CsCaBi (Cmcm, #63) | r²SCAN+rVV10 | calculated density: 4.89 g cm⁻³ | signed distance to the hull of all other phases (positive above): 49 meV per atom | E$_{coh}$ per atom: 2.72 eV/atom
NaSr4Sb3O12 (P21/c) | DFT-r2SCAN | calculated density: 5.78 g cm⁻³ | signed distance to the hull of all other phases (positive above): 15 meV per atom | E$_{coh}$ per atom: 4.87 eV/atom [experiment: NaSr4Sb3O12 (cubic): density 5.52 g/cm³]
Tl$_{3}$CuF$_{6}$ (C2/m, #12) | DFT-r2SCAN | calculated density: 7.67 g cm⁻³ | E$_{coh}$ per atom: 3.44 eV/atom
Sc$_{2}$CuGa$_{3}$ (Pmm2, #25) | DFT-r2SCAN | calculated density: 5.90 g cm⁻³ | signed distance to the hull of all other phases (positive above): 31 meV per atom | E$_{coh}$ per atom: 4.01 eV/atom | total DOS at the Fermi energy: 0.58 per eV per atom
CrVI4 (Imma) | r²SCAN+rVV10 | calculated density: 5.22 g cm⁻³ | signed distance to the hull of all other phases (positive above): 13 meV per atom | E$_{coh}$ per atom: 3.13 eV/atom
high-temperature barium metasilicate | r²SCAN+rVV10 | calculated density: 4.49 g cm⁻³ | signed distance to the hull of all other phases (positive above): 7 meV per atom | E$_{coh}$ per atom: 6.39 eV/atom [experiment: density 4.4 g/cm³ (given as specific gravity)]
Li2SrP4O12 (C2) | DFT-PBEsol | calculated density: 2.81 g cm⁻³
Sr$_{2}$La$_{2}$Fe$_{4}$O$_{11}$ (Amm2, #38) | DFT-r2SCAN | calculated density: 5.92 g cm⁻³ | signed distance to the hull of all other phases (positive above): 27 meV per atom | E$_{coh}$ per atom: 5.80 eV/atom
osmium(IV) oxide (C2/m, #12) | DFT-r2SCAN | calculated density: 11.68 g cm⁻³ | E$_{coh}$ per atom: 5.59 eV/atom | total DOS at the Fermi energy: 0.292 per eV per atom [experiment: OsO2 (P42/mnm): density 11.37 g/cm³ (single crystal), cohesive energy 5.47 eV per atom (heats of formation)]
V$_{2}$SI$_{2}$ (I4/mmm, #139) | r²SCAN+rVV10 | calculated density: 4.76 g cm⁻³ | signed distance to the hull of all other phases (positive above): 307 meV per atom | E$_{coh}$ per atom: 3.91 eV/atom
rhombohedral tungsten(IV) sulfide | r²SCAN+D4 | calculated density: 7.53 g cm⁻³ | signed distance to the hull of all other phases (positive above): -920 meV per atom [experiment: density 7.73 g/cm³ (3R)]
As$_{4}$S$_{4}$·2H$_{2}$O (P1, #1) | r²SCAN+D4 | calculated density: 2.82 g cm⁻³ | signed distance to the hull of all other phases (positive above): 42 meV per atom